Simulation summary

Task: estimate the PBE result for a 2D form of GeSSe (in the unit cell of PtSSe) (remark: doubtful).
Answer: ionization energy 6.6 eV

Q: What does PBEsol give for a 2D form of MoWS4?
A: The ionization energy is 5.9 eV.

Task: estimate the PBEsol result for a 2D form of MoO3.
Answer: ionization energy 8.5 eV

Task: estimate the RPBE result for a 2D form of GeTe (isotropic in-plane strain of -3%).
Answer: ionization energy 3.9 eV